According to MS-PBEl, Bi2Sb2AsP3 (Cm) (remark: doubtful: it includes the strain energy of another functional's geometry) has a mixing enthalpy with respect to Pm BiSbAs$_{2}$ and Pm BiSbP$_{2}$ of -1.092 meV/atom.